With r2SCAN, we obtain for the (01-12) surface of Zr2TaC2N (space group P-3m1) a surface energy per unit area of 1.7 J m⁻².
Calculations on Ga3Pt3Ge4(211) surface (space group Im-3m) with r2SCAN yield a surface energy per unit area of 0.7 J m⁻².